DFT results

cubic HfC (space group Fm-3m), Re_Hf, chemical potentials bounded by the elemental phases or spontaneous vacancy formation, competing compounds not considered by RPBE on r2SCAN geometries (remark: not checked against measurements) => Re impurity formation energy in the Hf-rich limit, referenced to bulk Re 2.27 eV, Re impurity formation energy in the C-rich limit, referenced to bulk Re 1.15 eV
extra iridium atom in amorphous SiOₓ where x = 1.5, defect charge +3, EF at mid-gap, mean over cells (lowest-energy site in each) by DD-PBE0 on r2SCAN geometries (remark: not checked against measurements; the glass is a bond-switching model) => solution energy relative to a free Ir atom 0.46 eV
additional calcium atom in the amorphous TiO2 matrix, defect charge +2, EF at mid-gap, mean over cells (lowest-energy site in each) by PBEsol on r2SCAN geometries (remark: not checked against measurements; a learned potential made the glass) => solution energy referenced to bulk Ca -6.39 eV, solution energy relative to a free Ca atom -8.49 eV
Ta2AlC (space group P63/mmc), interstitial Na by r2SCAN (remark: not checked against measurements; it pushes an atom of Al off its site) => solution energy of Na relative to bulk Na 4.77 eV
tetragonal NbAl3 (space group I4/mmm), Cd_Al, most stable of the symmetry-inequivalent sites, chemical-potential limits from the pure elements or the onset of spontaneous vacancies, other compounds neglected by optB86b-vdW on r2SCAN geometries (remark: not checked against measurements) => Cd impurity formation energy in the Nb-rich limit, referenced to bulk Cd 0.55 eV, Cd impurity formation energy in the Al-rich limit, referenced to bulk Cd 1.11 eV
orthorhombic RhSi (space group Pnma), S trapped at a vacancy of Si, S adjacent to 6 Rh and 2 Si, including the cost of creating the vacancy, H2S as S source with H2 as by-product, elemental reservoir for the removed Si by r2SCAN+rVV10 on rescaled r2SCAN geometries (remark: not checked against measurements) => solution energy without ZPE correction 1.40 eV, ZPE-corrected solution energy (ZPE from r2SCAN) 1.31 eV
TiSi2O6 with an amorphous structure, one H2O molecule, most favorable site in one cell, center to nearest glass atom 2.09 Å before insertion, shortest contact after insertion 1.61 Å for H–O by r2SCAN+rVV10 (remark: not checked against measurements; a learned potential made the glass; bonds of the glass change) => E(host + dissolved gas) − E(host) − E(free gas) -1.58 eV, ZPE correction to the solution energy 0.12 eV
an extra Pt atom in amorphous Zr41Si11N48, relaxed from the largest voids, mean over sites by r2SCAN (remark: not checked against measurements; a learned potential made the glass) => solution energy referenced to bulk Pt -0.69 eV
cubic WN (space group Pm-3m), Cl trapped at a vacancy of W, Cl at W vacancy, 3 W and 7 N neighbours, host N displaced off lattice sites, vacancy formation included, Cl2 gas and elemental W references by PBEsol on rescaled r2SCAN geometries (remark: not checked against measurements) => solution energy without ZPE correction 3.43 eV, ZPE-corrected solution energy (ZPE from r2SCAN) 3.47 eV
an extra Ag atom in borosilicate glass with four B to 15 Si, charge -1, Fermi level at mid-gap, mean over cells' lowest sites by HSE06 on r2SCAN geometries (remark: not checked against measurements; the glass is a bond-switching model) => solution energy relative to a free Ag atom 2.53 eV
an extra Mo atom in amorphous Y2Si2O7, charge +1, Fermi level at mid-gap, mean over cells' lowest sites by PBEsol on r2SCAN geometries (remark: not checked against measurements; a learned potential made the glass) => solution energy referenced to bulk Mo 3.39 eV, solution energy relative to a free Mo atom -3.73 eV
additional nickel atom in the amorphous WO3 matrix, defect charge +2, EF at mid-gap, mean over cells (lowest-energy site in each) by r2SCAN (remark: not checked against measurements; a learned potential made the glass; the glass settled further in some cells) => solution energy referenced to bulk Ni -2.68 eV, solution energy relative to a free Ni atom -7.27 eV
additional nickel atom in the amorphous Si4O5N2 matrix, defect charge +1, EF at mid-gap, mean over cells (lowest-energy site in each) by PBEsol on r2SCAN geometries (remark: not checked against measurements; a learned potential made the glass) => solution energy referenced to bulk Ni 2.27 eV, solution energy relative to a free Ni atom -3.19 eV
cubic TiC (space group Fm-3m), Sb_C, chemical potentials bounded by the elemental phases or spontaneous vacancy formation, competing compounds not considered by RPBE on r2SCAN geometries (remark: not checked against measurements) => Sb impurity formation energy in the Ti-rich limit, referenced to bulk Sb 5.82 eV, Sb impurity formation energy in the C-rich limit, referenced to bulk Sb 6.32 eV
cubic PtAl2 (space group Fm-3m), Zr_Pt, chemical potentials bounded by the elemental phases or spontaneous vacancy formation, competing compounds not considered by optB86b-vdW on r2SCAN geometries (remark: not checked against measurements) => Zr impurity formation energy in the Pt-rich limit, referenced to bulk Zr 4.27 eV, Zr impurity formation energy in the Al-rich limit, referenced to bulk Zr 1.62 eV
hexagonal ZrB2 (space group P6/mmm), Fe_i by RPBE on r2SCAN geometries (remark: not checked against measurements; may not be converged with the cell's size; it pushes an atom of B off its site) => solution energy of Fe relative to bulk Fe 6.92 eV